Calculated properties

The reaction [C6H5O]* + MoCl5 → Cl* + [C6H5O]MoCl4 at a full inhibitor layer of phenol (bound by phenol → C6H5O* + H*; 1.7 per nm²), less one molecule per cell, on amorphous Si$_{3}$N$_{4}$, surface groups: 4.3 NH$_{2}$/nm² + 4.3 NH/nm² (10 Pa gas pressure, 1.16 nm² cell) was studied in transition-state theory on HSE06-D3(BJ)//r²SCAN+rVV10 (remark: not checked against measurements; from a constrained structure, not a true saddle; its edge-sharing tetrahedra may be unusually reactive; its electronic state is in doubt; one patch of a glass that a learned potential made; the slab has a lower form; with estimated vibrations), where its log10 of the net rate per site in s⁻¹, ignoring competing reactions (250 °C) equals -12.5, its log10 of the net rate per site in s⁻¹, ignoring competing reactions (400 °C) equals -9.3 and its log10 of the net rate per site in s⁻¹, ignoring competing reactions (550 °C) equals -8.0.
The reaction Ru(cymene)(chd·H)* + H2 → Ru(chd·H)(H2)* + cymene (with the co-reactant's H-H bond parted) on amorphous HfO$_{2}$ surface with 6.7 OH per nm², after Ru(cymene)(chd) adsorption via H transfer from O-H* to chd, giving O-Ru(cymene)(chd·H)* (10 Pa gas pressure, 1.19 nm² cell) was studied in transition-state theory on r²SCAN+rVV10 (remark: not checked against measurements; a lower path may exist; a structure isn't fully relaxed; crowded by its periodic images; one patch of a glass that a learned potential made; the saddle may be that of another motion; with estimated vibrations), where its log10 of the net rate per site in s⁻¹, ignoring competing reactions (150 °C) equals -11.4, its log10 of the net rate per site in s⁻¹, ignoring competing reactions (250 °C) equals -8.4, its log10 of the net rate per site in s⁻¹, ignoring competing reactions (350 °C) equals -6.4 and its log10 of the net rate per site in s⁻¹, ignoring competing reactions (450 °C) equals -5.0.
Within transition-state theory on rev-vdW-DF2//r²SCAN+rVV10, the reaction [C8H18O3P]* + Ru(tmm)(CO)3 → [C8H18O3P]Ru(tmm)(CO)2* + CO (Ru(tmm)(CO)3 = tricarbonyl(trimethylenemethane)ruthenium) at a full inhibitor layer of octylphosphonic acid (bound by OctPO3H2 → PC8H18O3* + ½ H2; 5.0 per nm²) on clean (100)-oriented TiN surface (10 Pa gas pressure, 1.78 nm² cell) (remark: not checked against measurements; from a constrained structure, not a true saddle; the final products' energy is unknown; with estimated vibrations) is found to have a log10 of the net rate per site in s⁻¹, ignoring competing reactions (150 °C) of -54.2, a log10 of the net rate per site in s⁻¹, ignoring competing reactions (250 °C) of -44.3 and a log10 of the net rate per site in s⁻¹, ignoring competing reactions (350 °C) of -37.6.
The reaction Ru(tmm)(CO)3 → Ru(tmm)(CO)2* + CO (Ru(tmm)(CO)3 = tricarbonyl(trimethylenemethane)ruthenium) at a full inhibitor layer of bis(dimethylamino)dimethylsilane (bound by SiMe2(NMe2)2 + H* → SiC4H12N* + C2H7N; 0.7 per nm²) on SiOCH, modeled as methylated amorphous SiO$_{2}$ with 2.8 Si-CH$_{3}$ and 1.4 OH per nm² (10 Pa gas pressure, 1.45 nm² cell) was studied in transition-state theory on r²SCAN+rVV10 (remark: not checked against measurements; a spectator ligand has slipped on or left its metal; from a constrained structure, not a true saddle; one patch of a glass that a learned potential made; the constraint may raise the top; the slab may have a lower form; the true top may be higher; with estimated vibrations), where its log10 of the net rate per site in s⁻¹, ignoring competing reactions (150 °C) equals -23.6, its log10 of the net rate per site in s⁻¹, ignoring competing reactions (250 °C) equals -19.2 and its log10 of the net rate per site in s⁻¹, ignoring competing reactions (350 °C) equals -16.2.
Within transition-state theory on r²SCAN+rVV10, the reaction Hf(NEtMe)4 → C12H31HfN4* + H* (by C-H scission; Hf(NEtMe)4 = tetrakis(ethylmethylamido)hafnium) on Cu(100) (clean surface) (10 Pa gas pressure, 1.01 nm² cell) (remark: this method missed its lab check on sticking probabilities; assumes that the H is carried off; crowded by its periodic images) is found to have a log10 of the net rate per site in s⁻¹, ignoring competing reactions (150 °C) of 3.6, a log10 of the net rate per site in s⁻¹, ignoring competing reactions (250 °C) of 4.0, a log10 of the net rate per site in s⁻¹, ignoring competing reactions (350 °C) of 4.0 and a log10 of the net rate per site in s⁻¹, ignoring competing reactions (450 °C) of 3.8.
Within transition-state theory on r²SCAN+rVV10, the reaction [C7H7N]H* + Ru(EtCp)2 → [C7H7N]Ru(EtCp)* + EtCpH (Ru(EtCp)2 = bis(ethylcyclopentadienyl)ruthenium) at a full inhibitor layer of p-toluidine (bound by toluidine → C7H8N* + ½ H2; 1.9 per nm²) on Ru(0001) (clean surface) (10 Pa gas pressure, 1.57 nm² cell) (remark: not checked against measurements; with estimated vibrations) is found to have a log10 of the net rate per site in s⁻¹, ignoring competing reactions (150 °C) of -25.3, a log10 of the net rate per site in s⁻¹, ignoring competing reactions (250 °C) of -20.8 and a log10 of the net rate per site in s⁻¹, ignoring competing reactions (350 °C) of -17.7.
The reaction [C6H5N]H* + MoO2(acac)2 → [C6H5N]MoO2(acac)* + Hacac (MoO2(acac)2 = bis(acetylacetonato)dioxomolybdenum) at a full inhibitor layer of aniline (bound by aniline → C6H6N* + ½ H2; 2.7 per nm²) on W(110) (clean surface) (10 Pa gas pressure, 1.48 nm² cell) was studied in transition-state theory on rev-vdW-DF2//r²SCAN+rVV10 (remark: not checked against measurements; from a constrained structure, not a true saddle; with estimated vibrations), where its log10 of the net rate per site in s⁻¹, ignoring competing reactions (150 °C) equals -5.8, its log10 of the net rate per site in s⁻¹, ignoring competing reactions (250 °C) equals -2.2 and its log10 of the net rate per site in s⁻¹, ignoring competing reactions (350 °C) equals 0.2.